Simulation summary

Compound & Case & Method & Shortest bond from adsorbate N to surface Mo [Å] & Largest change in Si-N bond length on adsorption [Å] & Largest change in C-N bond length on adsorption [Å] \\
\hline
SiMe3(NMe2) adsorbed on Mo(110), with half a layer of O in threefold hollows (2×1) & coverage 0.89 per nm², intact & r2SCAN+rVV10 & 2.72 & 0.093 & 0.028 \\